Calculations on Ca4N2ClI [R-3m] (+2.4% biaxial strain in the (11-20) plane, other dimensions held) with SevenNet-l3i5 (machine-learned potential) (remark: without LO-TO splitting) yield a maximum zone-center phonon frequency (no LO-TO splitting) of 386 cm^-1. With MS1, we obtain for rhodium silver telluride (RhAgTe4) [#10] a volume of 26.1 A^3/atom. Calculations on CuAu2NiIn intermetallic [#156] with PBEsol yield a heat of formation of 0.14 eV atom⁻¹. Calculations on TbOF [#129] with LDA yield a net spin moment of 2.00 μ_B/atom. With HSE06, we obtain for ordered BaGa0.5Al0.5 [#160] a Voigt–Reuss–Hill shear modulus of 10.45 GPa, a modulus of elasticity (Hill average) of 26.51 GPa, a C11 of 61.23 GPa, a C12 of 8.66 GPa, a C13 of 2.50 GPa and a C33 of 32.02 GPa. Calculations on W3Te5O [Cm] with rVV10 yield a lowest Γ-point phonon frequency excluding acoustic modes (imaginary reported as negative) of 48.84 cm^-1. With PBEsol, we obtain for NiGe2 [Fm-3m] a C44 of 36.57 GPa, an intraband plasma frequency ω_p (isotropic average) of 6.532 eV, a direction-averaged resistivity scaling figure of merit (ρ_0λ) of 10.00 10⁻¹⁶ Ω m², a polycrystalline Poisson's ratio ν (Hill average) of 0.371, an isotropic aggregate V_P of 4.792 km/s and an isotropic aggregate V_S of 2.169 km/s. With MACE-MPA-0+D3(BJ) (machine-learned potential), we obtain for ordered Cd0.2Zn0.8S0.4Se0.6 [#160] a Voigt–Reuss–Hill shear modulus of 23.27 GPa, a modulus of elasticity (Hill average) of 62.27 GPa, a C11 of 102.2 GPa, a C12 of 47.07 GPa, a C13 of 39.88 GPa and a C33 of 118.0 GPa. With HSE06, we obtain for cobalt vanadium oxide (CoVO3) [#63] (remark: without LO-TO splitting) a maximum zone-center phonon frequency (no LO-TO splitting) of 994 cm^-1. With r2SCAN, we obtain for InGa6P7 [R3m] (-1% biaxial strain in the (0001) plane) an energy difference ΔE with respect to the unstrained lattice of 2.576 meV/atom and an average in-plane normal stress (+ tensile, − compressive) of -1.996 GPa. Calculations on strontium iridium copper nitride (Sr2IrCuN2) [#47] with MACE-MPA-0 (machine-learned potential) yield a lowest Γ-point phonon frequency excluding acoustic modes (imaginary reported as negative) of 51.23 cm^-1. Calculations on copper titanium phosphide (CuTiP2) [#129] with MS2 (remark: doubtful: the average over energy may be far from the value at the Fermi level itself, and can even change the other way) yield an electronic density of states near the Fermi level (within about 0.2 eV) of 0.341 states/eV per atom.